| Compound | Case | Functional | Remark | Result |
|---|---|---|---|---|
| amorphous Al₂O₃ with 7.2 OH per 100 Å² of surface | reaction MoCl5 → MoCl4* + Cl* at a full inhibitor layer of pinacolborane (bound by HBpin + H* → BC6H12O2* + H2; 2.7 per nm²), less one molecule per cell,, in-plane cell area 1.11 nm², pressure of the gas 10 Pa | transition-state theory on optB88-vdW//r2SCAN+rVV10 | not checked against measurements; from a constrained structure, not a true saddle; one patch of a glass that a learned potential made; the product can fall back, so it assumes a further step that takes 1 s; the slab has a lower form; with estimated vibrations | log10 of the net rate per site in s⁻¹, ignoring competing reactions (250 °C) -6.4; log10 of the net rate per site in s⁻¹, ignoring competing reactions (400 °C) -8.1; log10 of the net rate per site in s⁻¹, ignoring competing reactions (550 °C) -9.1 |
| bare W(110) slab | reaction C8H20NSi* → CH2* + C7H18NSi* at a full inhibitor layer of (tert-butyl)(dimethylamino)dimethylsilane (bound by SiMe2(tBu)(NMe2) → SiC8H20N* + ½ H2; 2.0 per nm²), 1.48 nm² of surface per supercell | transition-state theory on optB88-vdW//r2SCAN+rVV10 | r2SCAN+rVV10 missed its lab check on layers' densities and losses; with estimated vibrations | Arrhenius activation energy of the forward reaction (250 °C) 0.57 eV; log10 of the rate constant of the forward reaction in s⁻¹ (250 °C) 7.5; log10 of the forward rate per site in s⁻¹, ignoring the reverse reaction (250 °C) 7.5 |
| amorphous WO₃ surface bearing 4.1 OH groups per square nanometer, a model of the native oxide on W metal | H2O adsorbed on a full inhibitor layer of 3-hexyne (bound by hexyne + H* → C6H11*; 2.7 per nm²), 1.46 nm² of surface per supercell | rev-vdW-DF2//r2SCAN+rVV10 | r2SCAN+rVV10 missed its lab check on layers' densities and losses; one patch of a glass that a learned potential made | molecular adsorption energy (negative if bound) -0.39 eV |
| bare Ru(0001) slab | reaction [C6H6N]* + Al(iBu)3 → iBu* + [C6H6N]Al(iBu)2* (Al(iBu)3 = triisobutylaluminium) at a full inhibitor layer of aniline (bound by aniline → C6H6N* + ½ H2; 1.9 per nm²), in-plane cell area 1.57 nm², pressure of the gas 10 Pa | transition-state theory on r2SCAN+rVV10 | not checked against measurements; a higher saddle may lie on the way; an unconfirmed saddle; the product can fall back, so it assumes a further step that takes 1 s; with estimated vibrations | log10 of the net rate per site in s⁻¹, ignoring competing reactions (150 °C) -6.8; log10 of the net rate per site in s⁻¹, ignoring competing reactions (250 °C) -5.5; log10 of the net rate per site in s⁻¹, ignoring competing reactions (350 °C) -4.6 |
| bare Cu(111) | reaction AlEt3 → C6H14Al* + H* (by C-H scission; AlEt3 = triethylaluminium) at a full inhibitor layer of butanethiol (bound by BuSH → C4H9S* + ½ H2; 6.1 per nm²), 1.48 nm² cell, gas at 10 Pa | transition-state theory on r2SCAN+rVV10 | not checked against measurements; a surface atom is drawn up, over an unknown barrier; from a constrained structure, not a true saddle; the final products' energy is unknown; with estimated vibrations | log10 of the net rate per site in s⁻¹, ignoring competing reactions (150 °C) -30.9; log10 of the net rate per site in s⁻¹, ignoring competing reactions (250 °C) -25.2; log10 of the net rate per site in s⁻¹, ignoring competing reactions (350 °C) -21.2 |
| bare Pt(111) slab | reaction Hf(NMe2)4 → C8H23HfN4* + H* (by C-H scission; Hf(NMe2)4 = tetrakis(dimethylamido)hafnium) at a full inhibitor layer of butylphosphonic acid (bound by BuPO3H2 → PC4H10O3* + ½ H2; 4.8 per nm²), less one molecule per cell,, 1.67 nm² of surface per supercell | optB88-vdW//r2SCAN+rVV10 | not checked against measurements; other bonds change too; the reference layer relaxed to a lower form | reaction energy (from the separated reactants to the adsorbed products) -2.98 eV |
| Si(100)-(2×1), with one NH2 and one H on each dimer, and every NH2 on the same side of the row | HfCl4 adsorbed on a full inhibitor layer of butanethiol (bound by BuSH + NH2* → C4H9S* + NH3; 3.4 per nm²), 1.18 nm² cell | transition-state theory on HSE06-D3(BJ)//r2SCAN+rVV10 | not checked against measurements; with estimated vibrations | Arrhenius activation energy of molecular desorption (250 °C) 1.04 eV; log10 of the rate constant of molecular desorption in s⁻¹ (150 °C) 4.6; log10 of the rate constant of molecular desorption in s⁻¹ (250 °C) 7.0; log10 of the rate constant of molecular desorption in s⁻¹ (350 °C) 8.6 |
| bare TiN(100) surface | H2 adsorbed on a full inhibitor layer of iodoethane (bound by EtI → C2H5* + I*; 1.7 per nm²), 1.78 nm² of surface per supercell | r2SCAN+rVV10 | this method missed its lab check on layers' densities and losses | molecular adsorption energy (negative if bound) -0.29 eV |
| amine-functionalized monoclinic HfO₂(001) bearing 3.8 bridging NH₂ and 3.8 bridging OH groups per square nanometer | bis(ethylcyclopentadienyl)ruthenium adsorbed, 1.06 nm² of surface per supercell | optB88-vdW//r2SCAN+rVV10 | not checked against measurements; crowded by its periodic images; the slab has a lower form | molecular adsorption energy (negative if bound) -1.12 eV |
| m-ZrO₂(1̄11) hydroxylated with 4.5 bridging OH nm⁻² | reaction O-H* + MoO2(acac)2 → O-MoO2(acac)* + Hacac (MoO2(acac)2 = bis(acetylacetonato)dioxomolybdenum), 1.33 nm² of surface per supercell | r2SCAN+rVV10 | - | length of the new Mo-O bond in the product 1.79 Å |
| Cu native-oxide surrogate, Cu₂O(100) with 5.6 bridging OH per square nanometer | reaction Ru(cymene)(chd) → C16H21Ru* + H* (by C-H scission, and then H2O leaves to the gas, taking the surface's OH with it; Ru(cymene)(chd) = (1,3-cyclohexadiene)(p-cymene)ruthenium), 1.43 nm² of surface per supercell | r2SCAN+rVV10 | this method missed its lab check on barriers; a lower path may exist; crowded by its periodic images | activation barrier (from the adsorbed state) 1.56 eV |
| amorphous MoO₃ with 4.1 OH/nm² (model of the native oxide on Mo) | reaction O-H* + MoCl5 → O-MoCl4* + HCl at a full inhibitor layer of (dimethylamino)trimethylsilane (bound by SiMe3(NMe2) + H* → SiC3H9* + C2H7N; 2.7 per nm²), less one molecule per cell,, in-plane cell area 1.46 nm², pressure of the gas 10 Pa | transition-state theory on r2SCAN+rVV10 | not checked against measurements; from a constrained structure, not a true saddle; one patch of a glass that a learned potential made; the products lie above the transition state; with estimated vibrations | Arrhenius activation energy of the reaction from the adsorbed state (400 °C) 0.66 eV; log10 of the prefactor of the reaction from the adsorbed state in s⁻¹ (400 °C) 13.2; log10 of the rate constant of the reaction from the adsorbed state in s⁻¹ (400 °C) 8.3; log10 of the reaction probability per collision (400 °C) -1.7 |
| amorphous SiO₂ with 4.1 OH per 100 Å² of surface | reaction O-H* + Ru(tmm)(CO)3 → O-Ru(CO)3(tmm·H)* (Ru(tmm)(CO)3 = tricarbonyl(trimethylenemethane)ruthenium) at a full inhibitor layer of (dimethylamino)dimethyl(3,3,3-trifluoropropyl)silane (bound by SiMe2(C2H4CF3)(NMe2) + H* → SiC5H10F3* + C2H7N; 2.1 per nm²), in-plane cell area 1.45 nm², pressure of the gas 10 Pa | transition-state theory on HSE06-D3(BJ)//r2SCAN+rVV10 | not checked against measurements; from a constrained structure, not a true saddle; one patch of a glass that a learned potential made; the slab has a lower form; with estimated vibrations | Arrhenius activation energy of the reaction from the adsorbed state (250 °C) 1.51 eV; log10 of the rate constant of the reaction from the adsorbed state in s⁻¹ (250 °C) -2.6; log10 of the reverse rate constant in s⁻¹ (250 °C) 5.8; log10 of the forward rate per site in s⁻¹, ignoring the reverse reaction (250 °C) -11.6 |
| Mo(110)-(2×1)-O (0.5 ML, threefold hollow sites) | full inhibitor layer of aniline (bound by aniline → C6H6N* + ½ H2), 1.82 nm² slab cell, inhibitor loading 3.9 molecules/nm² | r2SCAN+rVV10 | this method missed its lab check on layers' densities and losses | mean reaction energy per molecule -1.24 eV |
| β-Si3N4(0001) with 6.0 OH and 6.0 NH per nm² | reaction Ru(C6H6)(chd) → Ru(C6H6)* + chd (Ru(C6H6)(chd) = (benzene)(1,3-cyclohexadiene)ruthenium), 1.50 nm² cell | optB88-vdW//r2SCAN+rVV10 | r2SCAN+rVV10 missed its lab check on barriers; a higher saddle may lie on the way; a lower path may exist; a structure isn't fully relaxed; the saddle covers only part of the step; the saddle may be that of another motion; the slab has a lower form | activation barrier (from the adsorbed state) 3.48 eV; transition-state energy (relative to the separated reactants) 2.62 eV |
| bare TaN(100) (cubic, distorted) | reaction [C2H5O]* + HfCl4 → Cl* + [C2H5O]HfCl3 at a full inhibitor layer of ethanol (bound by EtOH → C2H5O* + ½ H2; 7.8 per nm²), in-plane cell area 1.54 nm², pressure of the gas 10 Pa | transition-state theory on optB88-vdW//r2SCAN+rVV10 | not checked against measurements; a structure isn't fully relaxed; from a constrained structure, not a true saddle; its electronic state is in doubt; the ideal slab's distortion is peculiar to this cell; with estimated vibrations | log10 of the rate constant of the reaction from the adsorbed state in s⁻¹ (250 °C) -35.6 |